Calculated properties

DFT (r2SCAN) predicts that CdZn5STe3Se2 (Pm, No. 6) has an electron effective mass of 0.13 electron masses.
hybrid DFT (HSE06) predicts that CsGeO6Cl (P312, No. 149) has an electron effective mass of 0.66 electron masses.
DFT-PBEsol predicts that PbHg2STe2 (Imm2, No. 44) (in the unit cell of PbCd2STe2) (remark: doubtful) has an electron effective mass of 0.19 electron masses.
DFT (r2SCAN) predicts that Cu2MnHfS4 (Fmm2) has an electron effective mass of 1.00 electron masses.